Computed values

## MoPd3 (R-3m), (11-20) surface, 5.5 Å film
GGA-PBEsol results
work function: 4.76 eV

## FrGaS2 (C2/c), (001) surface, 10.9 Å film
HSE results
electron affinity: 2.22 eV

## HfAg2Cl6 (P-31m, #162), 2D sheet, number of layers: 3
DFT-LDA results
remark: doubtful: the cell may not be fully relaxed
ionization energy: 7.09 eV

## Rh2Te (P31m), neutral Te-on-Rh antisite (4-fold site), 27-atom cell
HSE results
remark: doubtful: a label or description may not fit the structure that was computed
density of states within about 0.4 eV of the Fermi level: 0.312 states/eV per atom

## Mn2PbBr6 (C2/m, #12), 2D sheet, number of layers: 2
r2SCAN+rVV10 results
electron effective mass: 1.42 electron masses

## W2Nb(100) surface (Cmmm, #65), 8.0 Å thick film
GGA-PBEsol results
density of states within about 0.2 eV of the Fermi level: 0.939 states/eV per atom

## RuNi4Ga5 (P4/mmm)
GGA-PBEsol results
bulk modulus: 184 GPa

## Si2Se, neutral Si antisite on the Se site (SiSe) in a sheet, selenium-rich, 24 atoms/cell
PET-OMat-S (machine-learned potential) results
formation energy: 2.38 eV

## Al2GaB2As5(11-20) surface (R3m, #160), 7.5 Å thick film
r²SCAN results
electron affinity: 4.24 eV

## AlInTiHf (I4/mmm, #139)
HISS results
bulk modulus: 114 GPa

## Na4TlI5 (Immm)
r2SCAN+rVV10 results
calculated band gap: 3.34 eV

## V4N2PAs (P-6m2, #187)
DFT-LDA results
density of states within about 0.4 eV of the Fermi level: 0.739 states/eV per atom

## Y8Sb3Te4 (C2/m, #12), P replacing Te (PTe) (site 3 of 3), 1 of 8 replaced
HSE results
density of states within about 0.4 eV of the Fermi level: 0.365 states/eV per atom

## InRhLa4(001) surface (C2/c, #15), 8.4 Å thick film
r²SCAN results
work function: 2.72 eV

## Hg3CdSTe3 (R3m, #160), Ga replacing Cd (GaCd), 1 of 4 replaced
HSE results
calculated widest gap near the Fermi level: 0.221 eV
calculated gap between filled and empty levels: 0.000 eV

## Na4Rb2Cs2SeS3 (I4mm, #107)
HSE results
density: 3.233 g/cm³
mean distance to the nearest neighbour: 3.083 Å
lattice constant a: 6.790 Å
lattice constant c: 15.68 Å
mean distance from S to its 4 nearest neighbours: 2.841 Å
mean distance from Se to its 4 nearest neighbours: 2.931 Å